First-principles data

Compound & Symmetry & Case & Method & Result \\
\hline
trigonal La2 Mn3 O9 & P-3m1 & species: H2O & DFT-r2SCAN & exothermicity of the H₂O uptake reaction 0.80 eV per molecule; gravimetric H₂O uptake in the first step 9.2 % \\
Cs3OBr & P63/mmc & - & r2SCAN+rVV10 & magnetization M 0.00 μB/atom \\
rhombohedral Al1 H6 Y1 & R-3m & - & r2SCAN+rVV10 & formation energy per atom -0.38 eV atom⁻¹ \\
orthorhombic Ca1 Li1 P1 & Pnma & gap: HSE06, wavelength: 589, thickness: 500 & r2SCAN with independent particles and HSE06's gap & IPA optical dielectric constant 7.16 \\